formula	symmetry	case	theory	remark	result
C14 Os$_{2}$Zr	-	3 GPa	DFT-r2SCAN	-	mean density of states in a window of roughly ±0.4 eV centred on E$_{F}$ 0.840 states/eV per atom
WSiC2	Cm	-1.6% biaxial strain in the (001) plane	DFT-r2SCAN	-	mean density of states in a window of roughly ±0.4 eV centred on E$_{F}$ 0.308 states/eV per atom; total energy per atom referenced to zero strain 9.871 meV atom⁻¹; mean in-plane stress σ$_{∥}$ (positive = tensile) -8.495 GPa
ZrSi$_{5}$C$_{3}$Ge$_{3}$	P3m1, #156	-	DFT-PBEsol	doubtful	mean density of states in a window of roughly ±0.4 eV centred on E$_{F}$ 0.359 states/eV per atom
Cu$_{5}$Au$_{3}$Sb$_{8}$	P$\bar{3}$m1, #164	(0001) biaxial strain, ε = -1%	DFT-r2SCAN	-	mean density of states in a window of roughly ±0.4 eV centred on E$_{F}$ 0.417 states/eV per atom; total energy per atom referenced to zero strain 1.780 meV atom⁻¹; mean in-plane stress σ$_{∥}$ (positive = tensile) -1.429 GPa
Co$_{11}$Ru	Pmm2, #25	-	DFT-r2SCAN	-	mean density of states in a window of roughly ±0.4 eV centred on E$_{F}$ 0.888 states/eV per atom; spin polarization P close to the Fermi level -60.15 %; maximum local spin moment 1.969 Bohr magnetons
Ti$_{2}$WHfO$_{8}$	Cm, #8	+1.5% [010] uniaxial strain	DFT-PBE	-	mean density of states in a window of roughly ±0.4 eV centred on E$_{F}$ 0.334 states/eV per atom
Mn3Se2Te	P3m1	on the lattice of Cu3Se2Te	DFT-PBE	-	mean density of states in a window of roughly ±0.4 eV centred on E$_{F}$ 0.700 states/eV per atom; spin polarization P close to the Fermi level -10.12 %; maximum local spin moment 3.987 Bohr magnetons
Hf2WVO8	Cmmm	-	BLYP	-	mean density of states in a window of roughly ±0.4 eV centred on E$_{F}$ 0.483 states/eV per atom; spin polarization P close to the Fermi level 48.75 %; maximum local spin moment 2.204 Bohr magnetons